Formula & System & Theory & Remark & Result \\
\hline
SnO2 (P42/mnm) with As on 6.25% of the Sn sites (1.7×10²¹ cm⁻³) & periodic array of neutral dopants, at the undoped r2SCAN lattice, no spin-orbit coupling & LAK on r2SCAN geometries & not checked against measurements & change in energy on doping of the lowest level arising from the conduction band edge splitting -0.524 eV; fraction of conduction-band-edge spectral weight in the lowest of the split levels 86 %; energy shift on doping of the second-lowest component of the split conduction band minimum 1.988 eV; unfolding weight of the second CBM sublevel in order of increasing energy 12 % \\
P63mc 4H-SiC with 6.25% N occupancy of the Si sublattice (3.0×10²¹ cm⁻³) & periodically repeated neutral dopants, k site coordinated by 4 C, r2SCAN lattice constants of the pristine host, site symmetry m, no SOC & DFT-r2SCAN & not checked against measurements; another form is close in energy, and other methods may prefer it & dopant-induced shift of the lowest split conduction-band-edge level in the minority spin channel 0.022 eV; spectral weight of the lowest minority-spin CBM-derived level 28 %; shift due to doping of the second-lowest minority-spin level arising from the splitting of the conduction band minimum (CBM) 0.140 eV; spectral weight of the second-lowest-energy component of the split conduction band minimum in the minority-spin channel 24 %; shift on doping of the third-lowest level into which the conduction band edge splits (minority spin) 0.244 eV; spectral weight of the third-lowest level into which the conduction band edge splits (minority spin) 28 % \\
P63mc 4H-SiC with 2.78% Al occupancy of the Si sublattice (1.3×10²¹ cm⁻³) & dopants: neutral and periodic, site: hexagonal, neighbors: 4 C, lattice: undoped r2SCAN, site symmetry: 3m, SOC: off & LAK on r2SCAN geometries & not checked against measurements; another form is close in energy, and other methods may prefer it & change in energy on doping of the lowest level arising from the conduction band edge splitting 0.052 eV; fraction of conduction-band-edge spectral weight in the lowest of the split levels 91 %; energy shift on doping of the second-lowest component of the split conduction band minimum 0.238 eV; unfolding weight of the second CBM sublevel in order of increasing energy 8 % \\
nitrogen-doped 2H-WSe2 (P63/mmc) at a doping level of 6.7×10²⁰ atoms/cm³ (2.08% Se-site substitution) & bulk layered material, ordered neutral dopants, lattice constants fixed at pristine r2SCAN+rVV10 values, SOC neglected & TASK on r2SCAN+rVV10 geometries & not checked against measurements; its carriers are neither clearly free nor bound & dopant-induced shift of the lowest split conduction-band-edge level in the minority spin channel 0.004 eV; spectral weight of the lowest minority-spin CBM-derived level 40 %; shift due to doping of the second-lowest minority-spin level arising from the splitting of the conduction band minimum (CBM) 0.104 eV; spectral weight of the second-lowest-energy component of the split conduction band minimum in the minority-spin channel 45 % \\
ZnO (P63mc) with Sb on 1.39% of the Zn sites (5.9×10²⁰ cm⁻³) & periodic array of neutral dopants, at the undoped r2SCAN lattice, site symmetry 3m, no spin-orbit coupling & TASK on r2SCAN geometries & not checked against measurements; another form is close in energy, and other methods may prefer it & change in energy on doping of the lowest level arising from the conduction band edge splitting -1.519 eV; fraction of conduction-band-edge spectral weight in the lowest of the split levels 17 %; energy shift on doping of the second-lowest component of the split conduction band minimum 0.200 eV; unfolding weight of the second CBM sublevel in order of increasing energy 82 % \\
cubic SiC (3C, F-43m) doped with 7.6×10²⁰ cm⁻³ Ga (1.56% of the C sites) & periodic neutral impurities, r2SCAN lattice of the undoped host, spin-orbit coupling neglected & TASK on r2SCAN geometries & not checked against measurements & dopant-induced shift of the lowest split conduction-band-edge level in the minority spin channel -0.078 eV; spectral weight of the lowest minority-spin CBM-derived level 32 %; shift due to doping of the second-lowest minority-spin level arising from the splitting of the conduction band minimum (CBM) 0.064 eV; spectral weight of the second-lowest-energy component of the split conduction band minimum in the minority-spin channel 66 % \\
bulk Ge (Fd-3m) containing C_Ge defects at a site fraction of 1.56% (6.8×10²⁰ cm⁻³) & periodic dopants in the neutral charge state, undoped r2SCAN lattice vectors, spin-orbit effects omitted, bottom of the conduction band taken at L & TASK on r2SCAN geometries & not checked against measurements & change in energy on doping of the lowest level arising from the conduction band edge splitting -0.646 eV; fraction of conduction-band-edge spectral weight in the lowest of the split levels 10 %; energy shift on doping of the second-lowest component of the split conduction band minimum -0.050 eV; unfolding weight of the second CBM sublevel in order of increasing energy 70 %; energy change from undoped to doped crystal for the third-lowest sublevel of the conduction band minimum 0.012 eV; spectral weight of the third-lowest level into which the conduction band edge splits 13 % \\
InP (F-43m) at a substitutional Si doping level of 6.1×10²⁰ cm⁻³ (In-site dopant fraction x = 3.12%) & ordered doping with neutral centers, lattice parameters constrained to undoped r2SCAN+rVV10 values, excluding spin-orbit coupling & LAK on r2SCAN geometries & not checked against measurements & change in energy on doping of the lowest level arising from the conduction band edge splitting -0.152 eV; fraction of conduction-band-edge spectral weight in the lowest of the split levels 87 %; energy shift on doping of the second-lowest component of the split conduction band minimum 0.441 eV; unfolding weight of the second CBM sublevel in order of increasing energy 11 % \\
4H-SiC (P63mc) with Bi on 1.56% of the Si sites (7.6×10²⁰ cm⁻³) & periodic array of neutral dopants, site beside 4 C (quasi-cubic), at the undoped r2SCAN lattice, site symmetry 3m, no spin-orbit coupling & DFT-r2SCAN & not checked against measurements; another form is close in energy, and other methods may prefer it; its carriers are neither clearly free nor bound; the conduction band edge is ill-defined & change in energy on doping of the lowest level arising from the conduction band edge splitting -0.456 eV; fraction of conduction-band-edge spectral weight in the lowest of the split levels 11 %; energy shift on doping of the second-lowest component of the split conduction band minimum -0.045 eV; unfolding weight of the second CBM sublevel in order of increasing energy 65 %; energy change from undoped to doped crystal for the third-lowest sublevel of the conduction band minimum 0.053 eV; spectral weight of the third-lowest level into which the conduction band edge splits 18 % \\
Ge (Fd-3m) with Ga on 3.12% of the Ge sites (1.4×10²¹ cm⁻³) & periodic array of neutral dopants, at the undoped r2SCAN lattice, no spin-orbit coupling, conduction band edge taken at L & LAK on r2SCAN geometries & not checked against measurements & change in energy on doping of the lowest level arising from the conduction band edge splitting 0.069 eV; fraction of conduction-band-edge spectral weight in the lowest of the split levels 74 %; energy shift on doping of the second-lowest component of the split conduction band minimum 0.288 eV; unfolding weight of the second CBM sublevel in order of increasing energy 22 % \\
InP (F-43m) at a substitutional O doping level of 6.1×10²⁰ cm⁻³ (P-site dopant fraction x = 3.12%) & ordered doping with neutral centers, lattice parameters constrained to undoped r2SCAN+rVV10 values, excluding spin-orbit coupling & DFT-r2SCAN & not checked against measurements; its carriers are neither clearly free nor bound; the conduction band edge is ill-defined & change in energy on doping of the lowest level arising from the conduction band edge splitting -0.732 eV; fraction of conduction-band-edge spectral weight in the lowest of the split levels 49 %; energy shift on doping of the second-lowest component of the split conduction band minimum 0.394 eV; unfolding weight of the second CBM sublevel in order of increasing energy 43 % \\
c-Ge (Fd-3m) containing 1.4×10²¹ As atoms per cm³ on lattice sites (3.12 at.%) & periodic dopants in the neutral charge state, undoped r2SCAN lattice vectors, spin-orbit effects omitted, bottom of the conduction band taken at L & LAK on r2SCAN geometries & not checked against measurements & change in energy on doping of the lowest level arising from the conduction band edge splitting -0.416 eV; fraction of conduction-band-edge spectral weight in the lowest of the split levels 23 %; energy shift on doping of the second-lowest component of the split conduction band minimum -0.068 eV; unfolding weight of the second CBM sublevel in order of increasing energy 74 % \\
P63mc 4H-SiC with 6.25% Bi occupancy of the Si sublattice (3.0×10²¹ cm⁻³) & neutral dopants periodically arranged on quasi-cubic sites (4 C neighbors, symmetry 3m), undoped lattice constants from r2SCAN, SOC omitted & DFT-r2SCAN & not checked against measurements; another form is close in energy, and other methods may prefer it; its carriers are neither clearly free nor bound; the conduction band edge is ill-defined & change in energy on doping of the lowest level arising from the conduction band edge splitting -0.930 eV; fraction of conduction-band-edge spectral weight in the lowest of the split levels 12 %; energy shift on doping of the second-lowest component of the split conduction band minimum -0.136 eV; unfolding weight of the second CBM sublevel in order of increasing energy 63 %; energy change from undoped to doped crystal for the third-lowest sublevel of the conduction band minimum -0.014 eV; spectral weight of the third-lowest level into which the conduction band edge splits 14 % \\
InP (F-43m) at a substitutional C doping level of 6.1×10²⁰ cm⁻³ (In-site dopant fraction x = 3.12%) & periodic array of neutral dopants, at the undoped r2SCAN+rVV10 lattice, site symmetry 3m, no spin-orbit coupling & DFT-r2SCAN & not checked against measurements; another form is close in energy, and other methods may prefer it & dopant-induced shift of the lowest split conduction-band-edge level in the minority spin channel -0.255 eV; spectral weight of the lowest minority-spin CBM-derived level 61 %; shift due to doping of the second-lowest minority-spin level arising from the splitting of the conduction band minimum (CBM) 0.050 eV; spectral weight of the second-lowest-energy component of the split conduction band minimum in the minority-spin channel 11 %; shift on doping of the third-lowest level into which the conduction band edge splits (minority spin) 0.487 eV; spectral weight of the third-lowest level into which the conduction band edge splits (minority spin) 20 % \\
InGaZnO4:W (R3m) at a doping concentration of 7.7×10²⁰ cm⁻³ (6.25% of In replaced) & crystal with Ga and Zn in separate layers, periodic array of neutral dopants, at the undoped r2SCAN lattice, site symmetry 3m, no spin-orbit coupling & DFT-r2SCAN & not checked against measurements; dopant states pin the Fermi level, so the carrier count is an estimate & change in energy on doping of the lowest component of the split majority-spin conduction band edge -0.019 eV; spectral weight of the lowest majority-spin level of the split conduction band minimum 91 %; doping-induced shift of the second-lowest sublevel of the split conduction band edge (majority spin) 0.425 eV; spectral weight of the second-lowest level into which the conduction band edge splits (majority spin) 8 % \\
SiGe (F-43m) at a substitutional N doping level of 2.2×10²⁰ cm⁻³ (Si-site dopant fraction x = 0.926%) & neutral dopants arranged periodically in an ordered alloy, fixed undoped r2SCAN cell, without spin-orbit interaction & DFT-r2SCAN & not checked against measurements & dopant-induced shift of the lowest split conduction-band-edge level in the minority spin channel -0.002 eV; spectral weight of the lowest minority-spin CBM-derived level 49 %; shift due to doping of the second-lowest minority-spin level arising from the splitting of the conduction band minimum (CBM) 0.046 eV; spectral weight of the second-lowest-energy component of the split conduction band minimum in the minority-spin channel 44 % \\